Computed values

When ordered Mo₀.₂₅W₀.₇₅ (#71) (+1% biaxial strain parallel to (010)) is calculated with PET-OMat-S (machine-learned potential), the lowest ω_opt(Γ) (< 0 if imaginary) is 116.3 1/cm.